DFT results

Task: estimate the RPA@PBEsol result for Co3NiMn4 (Im-3m) (remark: doubtful: it includes the strain energy of another functional's geometry).
Answer: ΔH<sub>mix</sub> relative to NiMn (Pm-3m) and CoMn (Pm-3m) -8.082 meV atom⁻¹

Q: What does RPA@PBEsol give for Mn<sub>4</sub>Ni<sub>3</sub>Co (Im-3m) (remark: doubtful: it includes the strain energy of another functional's geometry)?
A: The ΔH<sub>mix</sub> relative to NiMn (Pm-3m) and CoMn (Pm-3m) is -19.86 meV atom⁻¹.